Simulation summary

| Crystal | Symmetry | Functional | Result |
|---|---|---|---|
| magnesium cadmium zinc sulfide (Mg2Cd3ZnS6) | C222, #21 | PET-OMAD-S (machine-learned potential) | frequency of the lowest Γ-point optical mode (negative values denote imaginary frequencies) 55.94 cm⁻¹; isotropic average of the lattice thermal conductivity tensor at 300 K 8.043 W/m·K; direction-averaged lattice contribution to the thermal conductivity at 300 K with every element isotopically pure 8.279 W/m·K |
| intermetallic ScZrCu2 | P4mm, #99 | r²SCAN | frequency of the lowest Γ-point optical mode (negative values denote imaginary frequencies) 131.4 cm⁻¹ |
| Cs1 Li2 O4 Rb1 Zn2 | C222, #21 | PBEsol | frequency of the lowest Γ-point optical mode (negative values denote imaginary frequencies) 46.31 cm⁻¹; mean electronic dielectric constant ε_∞ 3.774; orientationally averaged refractive index in the long-wavelength limit 1.943 |
| cadmium mercury telluride (CdHg4Te5) | I-4, #82 | PBEsol | frequency of the lowest Γ-point optical mode (negative values denote imaginary frequencies) 25.17 cm⁻¹; isotropic average of the lattice thermal conductivity tensor at 300 K 1.305 W/m·K; κ_L perpendicular to c at 300 K 1.304 W/m·K; κ_L along the c axis at 300 K 1.307 W/m·K; direction-averaged lattice contribution to the thermal conductivity at 300 K with every element isotopically pure 1.308 W/m·K |
| cadmium mercury selenide (CdHgSe2) | R3m, #160 | PBEsol | frequency of the lowest Γ-point optical mode (negative values denote imaginary frequencies) 20.31 cm⁻¹ |
| CsKIn2O2 | Cm | PBEsol | frequency of the lowest Γ-point optical mode (negative values denote imaginary frequencies) 54.99 cm⁻¹; mean electronic dielectric constant ε_∞ 5.916; orientationally averaged refractive index in the long-wavelength limit 2.432 |
| intermetallic MgNiZn | Imma, #74 | PBEsol | frequency of the lowest Γ-point optical mode (negative values denote imaginary frequencies) 103.6 cm⁻¹; electron-phonon mass enhancement parameter λ 0.200; electronic mean free path ℓ at 300 K 16.01 nm |
| intermetallic Cu5Ag | F-43m, #216 | MACE-MPA-0 (machine-learned potential) | frequency of the lowest Γ-point optical mode (negative values denote imaginary frequencies) 37.21 cm⁻¹ |